Computed values

1. low-density amorphous InGaZnO<sub>4</sub> (5.53 g/cm³), O atom (bonded to 1 In, 1 Ga and 1 Zn; 2.57 Å from the defect) at an O vacancy holding two H (charge 0; as two H on metals; the missing O was bonded to 3 In and 1 Ga; nearest metals Ga at 1.9 Å, In at 2.3 Å, In at 2.4 Å, In at 2.8 Å and In at 3.6 Å): LAK on r2SCAN geometries (remark: such values missed their lab check; a learned potential made the glass; includes a lasting rearrangement of the glass) C_Q (e²qQ/h) of ¹⁷O 4.52 MHz